* Bi3Pt3O11 in No. 201: r2SCAN nearest neighbours (Pt–O) 1.99 Å, nearest neighbours (Bi–O) 2.25 Å
* NaAuSe2 in No. 14: r2SCAN mean Bader basin volume (Na) 10.1 Å³, mean Bader basin volume (Au) 22.9 Å³, mean Bader basin volume (Se) 32.1 Å³
* Cu2ZnSiSe3S in Cm: GW (G0W0 from r²SCAN) quasiparticle weight at valence top 0.72, quasiparticle weight at conduction bottom 0.79
* Ge2VO6 in C2/c: HSE06 computed least direct gap 2.89 eV
* Sr3Ni2Ga3 in No. 12: r2SCAN shear modulus 23.8 GPa, Young's modulus 60.0 GPa, Poisson ratio 0.26, density 5.03 g/cm³, hydrostatic bulk modulus 41.0 GPa, universal anisotropy index 0.86
* Li2AgF6 in P42/mnm: r2SCAN electron density of states mass 32 m_e, effective density of conduction states at 300 K 4.5e+21 per cm³, distance to the next conduction band of its spin 0.00 eV, hole mass 2.8 m_e, hole density of states mass 15 m_e, effective density of valence states at 300 K 1.5e+21 per cm³
* Nb2AuN in Cmcm: r2SCAN unscreened plasma energy of free electrons 3.79 eV, least unscreened plasma energy over polarisations 2.12 eV, lowest plasmon 14.92 eV, sunlight absorbed by an opaque piece 40 %, daylight through a 10 nm film 18 %, width of hyperbolic range 0.00 eV
* CuAg3 in No. 12: r2SCAN states at the Fermi level 0.27 per eV per atom
* tetragonal inverse spinel magnesium orthostannate: r2SCAN electron density of states mass 0.35 m_e, effective density of conduction states at 300 K 5.1e+18 per cm³, distance to the next conduction band 1.94 eV, hole mass 2.7 m_e, hole density of states mass 5.3 m_e, effective density of valence states at 300 K 3.1e+20 per cm³
* Ti5Ge2Sb in No. 140: r2SCAN permittivity at 633 nm (ε1) 4.2, permittivity at 633 nm (ε2) 18
* ordered Ba2Sb0.5P0.5 in No. 123: r²SCAN+rVV10 formation energy -1.05 eV/atom
* C2H6F3NOSi in No. 14: HSE06 computed band gap 7.55 eV
* Y6AuSe3S2 in No. 12: r2SCAN elastic constant (C46) 20.6 GPa
* Ca2ZnBiAs in P21/m: r²SCAN+SOC valence spin splitting 0.00 meV, valence spin splitting coefficient α 0.00 eV Å, conduction spin splitting 0.00 meV, conduction spin splitting coefficient α 0.00 eV Å
* double perovskite NaLa2OsO6: r2SCAN gap slope with pressure -13.6 meV/GPa, computed gap slope with log volume 1.57 eV, computed least direct gap slope with log volume 1.62 eV, log moment slope with log volume 0.09, hydrostatic bulk modulus 116 GPa
* SrZn2Ge2 in C2/m: r2SCAN absorption of a small sphere in water (400 to 700 nm) 9.9 μm²/μm³, absorption of a small sphere in water (700 to 1350 nm) 3.4 μm²/μm³